Calculated properties

compound & space group & case & functional & remark & result \\
\hline
In$_8$AlGaP$_6$Sb$_4$ & No. 5 & applied [100]–[010] shear of +4.5% & PBEsol & - & energy relative to the unstrained cell 6.046 meV/atom; shear stress 1.557 GPa \\
Sc4C2SbAs & P-6m2 & -0.5% biaxial strain in the (11-20) plane & PET-MAD-S 1.6 (machine-learned potential) & - & energy relative to the unstrained cell 0.394 meV/atom; mean in-plane stress, positive in tension -0.799 GPa \\
HfV$_2$Ta$_6$C$_6$ & No. 71 & -3.6% biaxial strain parallel to (010) & PET-OMAD-S (machine-learned potential) & - & energy relative to the unstrained cell 50.38 meV/atom; mean in-plane stress, positive in tension -19.23 GPa \\
Cd$_4$ZnS$_5$ & No. 119 & -1.6% biaxial strain parallel to (001) & LDA & - & energy relative to the unstrained cell 2.294 meV/atom; mean in-plane stress, positive in tension -0.965 GPa \\
Pb$_3$CdSeTe$_3$ & No. 8 & +3% (001) biaxial strain, out-of-plane dimension fixed & PET-OMat-S (machine-learned potential) & - & energy relative to the unstrained cell 17.17 meV/atom; mean in-plane stress, positive in tension 2.508 GPa \\
Hg$_4$ZnSe$_2$Te$_3$ & No. 160 & applied [0001]–[1-100] shear of +4.5% & SevenNet-0 (machine-learned potential) & - & energy relative to the unstrained cell 1.702 meV/atom; shear stress 0.365 GPa \\
Rb$_4$O$_8$ICl$_3$ & No. 44 & +2% [010] uniaxial strain, lateral dimensions fixed & PET-OMAD-S (machine-learned potential) & - & energy relative to the unstrained cell 0.745 meV/atom; uniaxial stress, positive in tension 0.569 GPa \\
GeSe & P63/mmc & -2.4% biaxial strain in the (10-10) plane & MACE-MPA-0 (machine-learned potential) & - & energy relative to the unstrained cell 9.720 meV/atom; mean in-plane stress, positive in tension -2.824 GPa \\
BaNa2GeSSe3 & Cm & +2% biaxial strain in the (001) plane & SevenNet-0 (machine-learned potential) & - & energy relative to the unstrained cell 2.543 meV/atom; mean in-plane stress, positive in tension 0.689 GPa \\
BaMg$_2$P$_2$O$_8$ & No. 147 & -3% biaxial strain parallel to (0001) & SevenNet-0 (machine-learned potential) & - & energy relative to the unstrained cell 9.325 meV/atom; mean in-plane stress, positive in tension -3.119 GPa \\
Pt$_2$NiAgCo$_8$ & No. 10 & +2% [010] uniaxial strain, lateral dimensions fixed & PET-OMat-S (machine-learned potential) & - & energy relative to the unstrained cell 3.494 meV/atom; uniaxial stress, positive in tension 4.456 GPa \\
TiRuSi & Pnma & -1.5% biaxial strain in the (001) plane & HSE06 & - & energy relative to the unstrained cell 4.113 meV/atom; mean in-plane stress, positive in tension -2.902 GPa \\
Fe$_3$PtNi$_4$ & No. 12 & -3% biaxial strain parallel to (010) & EAM (force field) & - & energy relative to the unstrained cell 11.13 meV/atom; mean in-plane stress, positive in tension -5.773 GPa \\
BaLuCuFeO$_5$ & No. 99 & +1.5% [110] uniaxial strain, lateral dimensions fixed & MACE-MPA-0 (machine-learned potential) & not the ground state & energy relative to the unstrained cell 2.743 meV/atom; uniaxial stress, positive in tension 4.329 GPa \\
In$_2$HfSiO$_7$ & No. 8 & +1.6% [001] uniaxial strain, lateral dimensions fixed & r2SCAN & - & energy relative to the unstrained cell 1.541 meV/atom; uniaxial stress, positive in tension 2.688 GPa \\
Sn2Ge5Se7 & R-3m & +3% biaxial strain in the (0001) plane, other dimensions held & r2SCAN & - & energy relative to the unstrained cell 16.16 meV/atom; mean in-plane stress, positive in tension 3.601 GPa \\
LiMgFeO$_3$ & No. 44 & -0.75% [001] uniaxial strain & PET-OMat-S (machine-learned potential) & - & energy relative to the unstrained cell 0.360 meV/atom; uniaxial stress, positive in tension -1.616 GPa \\
Ga$_2$TeSe & No. 186 & -0.8% biaxial strain parallel to (0001) & rev-vdW-DF2 & - & energy relative to the unstrained cell 1.095 meV/atom; mean in-plane stress, positive in tension -0.741 GPa \\
Sc$_2$H$_2$FBr$_3$ & No. 156 & applied [11-20]–[0001] shear of +6.75% & r²SCAN+D3(BJ) & - & energy relative to the unstrained cell 1.629 meV/atom; shear stress 0.380 GPa \\
Ge$_2$Si$_3$ & No. 74 & -2% biaxial strain parallel to (010) & r2SCAN & - & energy relative to the unstrained cell 11.27 meV/atom; mean in-plane stress, positive in tension -4.269 GPa \\
AgZnGaS3 & Cm & +1% biaxial strain in the (001) plane & PBEsol & - & energy relative to the unstrained cell 1.000 meV/atom; mean in-plane stress, positive in tension 0.939 GPa \\
Ti$_5$Ni$_3$ & No. 123 & +1.2% biaxial strain parallel to (001) & SevenNet-0 (machine-learned potential) & - & energy relative to the unstrained cell 1.014 meV/atom; mean in-plane stress, positive in tension 1.041 GPa \\
Na2SeS & P63mc & -0.8% biaxial strain in the (10-10) plane & PET-OMat-S (machine-learned potential) & - & energy relative to the unstrained cell 0.488 meV/atom; mean in-plane stress, positive in tension -0.384 GPa \\
BTe3O3F15 & P63/m & +1.5% biaxial strain in the (0001) plane & PET-OMAD-S+D3(BJ) (machine-learned potential) & - & energy relative to the unstrained cell 0.624 meV/atom; mean in-plane stress, positive in tension 0.392 GPa \\